{"formula": "third transition state in the aqueous cleavage of the Si-N bond of Si(OSiH3)(NH2)2-NHSiH3 (a cluster model of silicon oxynitride) by HF with HCl", "case": "3 further explicit waters, etchant at 1 mol/L, its parts already together, associative path; at this point: 3 H transfers", "xc": "B3LYP-D4/C-PCM", "interatomic distance r(Si-N) for the bond to the departing group [Å]": 1.836, "absolute value of the imaginary frequency [1/cm]": 786}
{"formula": "the aqueous cleavage of the Si-O bond of Si(OH)2F-OH by HF with H3PO4", "case": "3 further explicit waters, etchant at 1 mol/L, its parts already together, associative path", "xc": "ωB97M-V/SMD//B3LYP-D4", "remark": "this method missed its lab check", "gas-phase electronic contribution to the activation free energy at 25 °C [kJ/mol]": -75.9, "contribution of implicit solvation to the free energy of activation at 25 °C [kJ/mol]": 49.6, "zero-point vibrational energy (ZPVE) contribution to the Gibbs energy of activation at 25 °C [kJ/mol]": 11.7, "thermal enthalpy term ΔH‡_therm of the Gibbs energy of activation at 25 °C [kJ/mol]": -5.0, "−TΔ‡S (25 °C) [kJ/mol]": 63.6}
{"formula": "ClF3 adsorbed on bare In0.5Ga0.5As(110)", "case": "coverage 0.69 per nm², reacted: split into Cl (on As and In), F (on Ga), F (on In) and F (on Ga and In), 3 Cl-F bonds opened", "xc": "RPBE-D3//r²SCAN+rVV10", "remark": "the same calculation in r2SCAN+rVV10 missed its lab check; the alloy is an ordered stand-in; other products may be lower", "reaction energy for chemisorption from the gas, with reaction at the surface (negative = exothermic) [eV]": -7.94}
{"formula": "4H-silicon carbide", "sg": "P6₃mc", "case": "substitutional nitrogen on the carbon site complexed with nitrogen at an interstitial site, quasi-cubic (k) C site, total magnetic moment 1 μB for q = +1 and 0 μB for q = 0, metastable configuration for q = 0", "xc": "r²SCAN + one-dimensional multiphonon theory with HSE06 coupling", "remark": "it has rearranged away from the named sites; the carrier changes its orbital on the way; from an extrapolated curve; such values missed their lab check badly, and real capture can be far faster", "direct nonradiative multiphonon hole capture cross section at T = 300 K, initial charge state 0 [cm²]": 4.5e-15}
{"formula": "gas-phase ion-pair formation e⁻ + TiF2(NMe2) → TiF2⁻ + NMe2⁺ (rearranged) + e⁻", "xc": "CCSD(T)//ωB97X-D3(BJ)", "remark": "not checked against measurements", "minimum energy thermochemically required for the reaction at 0 K [eV]": 8.55}
{"formula": "normal Si–Si bond in the vicinity of the Si(001)-SiO₂ interface (model no. 2)", "case": "1.9 Å into the Si from interface 1, total charge +1, reaction: Si-H-Si → Si-Si + H on a nearby anion", "xc": "r²SCAN + harmonic transition-state theory", "remark": "one path at one site in one model; only H's modes are counted; no tunnelling; not checked against measurements", "forward-rate isotope ratio, H over D, at T = 125 °C": 1.9, "forward-rate isotope ratio, H over D, at T = 400 °C": 1.6}
{"formula": "GaN (101̄0) surface, otherwise clean", "case": "reaction B(C2H5)3(g) + NH2* → NH(B(C2H5)2)* + C2H6(g) (exchange with a surface group; the two bonds swap partners) at a surface Ga atom, co-adsorbed H on an adjacent N, slab supercell with 1.32 nm² surface area per side", "xc": "r²SCAN+rVV10", "remark": "not checked against measurements", "forward barrier from an intermediate state [eV]": 1.18, "transition-state energy relative to the separated reactants [eV]": -0.88, "energy barrier of the reverse surface reaction, from adsorbed products [eV]": 1.21}
{"formula": "the reaction SiH3CH3* → CH3* + SiH3* on Si-terminated Mo3Si(110) precovered with 7.4 CH3 per nm²", "case": "1.35 nm² cell", "xc": "RPBE//rev-vdW-DF2", "remark": "the layer has a lower arrangement that the search missed; the layer rearranges into a higher form than its reference, and a lower one may exist", "energy of the activated complex relative to the reactant in the gas phase [eV]": 2.13, "ΔE_a,app (covered − clean), with gas-phase reference states [eV]": 1.90}
{"formula": "substitutional Cl on the O site in amorphous In-Zn-O (In:Zn = 1:3)", "xc": "HSE06 (relaxed in HSE06)", "remark": "a learned potential made the glass; not checked against measurements; a lower hop is often missed; one hop doesn't show how mobile it is", "site-to-site standard deviation of the lowest single-hop migration barrier of Cl in charge state +1 [eV]": 0.84}
{"formula": "perovskite CaTiO3 with 4 Nd for Ca and 4 Al for Ti in 8 formula units", "case": "one quasi-random cell, stress-free, space group P1, pseudocubic axes a ≤ b ≤ c", "xc": "LDA", "remark": "the same calculation in r2SCAN+rVV10 missed its lab check; the perovskite cell's tilts and polarity may come from its cation order; the cell is polar, so this may be a frozen ferroelectric's response", "soft-mode frequency along the a axis [1/cm]": 187, "wavenumber of the soft transverse optical phonon polarised along b [1/cm]": 156, "soft-mode wavenumber along c [1/cm]": 172, "relative contribution of the soft mode to the lattice dielectric constant along a": 0.10, "fractional soft-mode contribution to ε_ion along b": 0.12, "soft-mode dielectric strength normalised to the sum over all polar phonons (E ∥ c)": 0.12}
{"formula": "clean Ta(110)", "case": "Cl atom (bonded to 3 Ta of the surface) of the adsorbed product of the step TaCl5 → TaCl4* + Cl*, 0.81 nm⁻² coverage", "xc": "r²SCAN ΔSCF on r²SCAN+rVV10 geometries", "remark": "not checked against measurements; the product may have lower forms", "ΔE_B(Cl 2p3/2) + Φ(adsorbate-free surface), relative to the average over 5 Cl bonded to Ta in gaseous TaCl₅ [eV]": -1.24, "initial-state part of the Cl 2p3/2 shift (relative to Cl bonded to Ta in gaseous TaCl5, a mean over 5 such atoms, after adding the adsorbate-free surface's work function) [eV]": 1.27, "final-state (screening) part of the Cl 2p3/2 shift (relative to Cl bonded to Ta in gaseous TaCl5, a mean over 5 such atoms, after adding the adsorbate-free surface's work function) [eV]": -2.51}
{"formula": "H-covered Ge(111)", "case": "neutral Te atom on Ge's site, 1.25 nm² cell", "xc": "RPBE//r²SCAN+rVV10", "remark": "r2SCAN+rVV10 missed its lab check; includes a rearrangement of the surface", "segregation energy E(L2) − E(L8) [eV]": -1.16, "segregation energy from layer 8 to layer 3, negative if favorable [eV]": -1.08}
{"formula": "Ni₂Si (dinickel silicide)", "sg": "Pnma", "case": "freestanding 1.75-nm-thick (001)-oriented thin film, 30 atomic layers thick, Ni surface and Si subsurface layers 0.64 Å apart on each side before relaxation, [010] transport at 300 K, resolved by projection onto atom-centered spheres", "xc": "r²SCAN", "layer-resolved ballistic conductance fraction (layer 7 from the top, Ni plane) [%]": 5.0, "layer-resolved ballistic conductance fraction (layer 8 from the top, Si plane) [%]": 0.7, "layer-resolved ballistic conductance fraction (layer 9 from the top, Ni plane) [%]": 4.6, "layer-resolved ballistic conductance fraction (layer 10 from the top, Ni plane) [%]": 4.6, "layer-resolved ballistic conductance fraction (layer 11 from the top, Si plane) [%]": 0.7, "layer-resolved ballistic conductance fraction (layer 12 from the top, Ni plane) [%]": 4.7}
{"formula": "Al(CH₃)₃Cl(ads) → Al(CH₃)₂Cl(ads) + CH₃(ads) on Rh(100)", "xc": "RPBE//rev-vdW-DF2", "remark": "this method puts whole depositions too far uphill", "reaction energy E_rxn, non-interacting separate adsorbates [eV]": -0.83}
{"formula": "InGaZnO4", "sg": "P2/m", "case": "Al on Ga's site next to interstitial O, with its cations ordered, net spin 1 μB at charge +1 and 0 μB at charge 0", "xc": "r²SCAN + one-dimensional multiphonon theory with HSE06 coupling", "remark": "one charge would lose its carrier to a band; from an extrapolated curve; other routes probably dominate; such values missed their lab check badly, and real capture can be far faster", "direct multiphonon electron capture cross-section at 300 K, charge state +1 [cm²]": 1.6e-22}
{"formula": "reaction Ta((CH3)3CN)(N(CH3)2)(NH)* + H* → Ta((CH3)3CN)(NH)* + HN(CH3)2* on N-terminated ε-TaN(10-11)", "xc": "rev-vdW-DF2", "remark": "the saddle is only one stage's, and another may be higher; DFT didn't follow the whole path", "TS Ta···N distance (bond cleavage) [Å]": 3.50, "N-H bond length in the transition state (forming bond) [Å]": 1.03, "absolute value of the transition-state imaginary frequency, frozen slab [1/cm]": 151, "transition-state net Bader charge of the adsorbate [e]": -0.55, "zero-point energy correction to the forward activation energy [eV]": 0.08}